With DD-PBE0 on HSE06 geometries, we obtain for Mg on Al's site next to N on O's site in α-Al2O3 (space group R-3c) (charge 0, spin 1, about C1 symmetry, nucleus: Al with 5 O at 1.84 to 1.97 Å and 1 N at 1.91 Å, 1.91 Å from the atom with the most spin) (remark: the isotropic part lacks core polarization) a ²⁷Al isotropic hyperfine coupling constant of -20.3 MHz and a ²⁷Al dipolar hyperfine coupling b (A∥ = a_iso + 2b) of 1.40 MHz.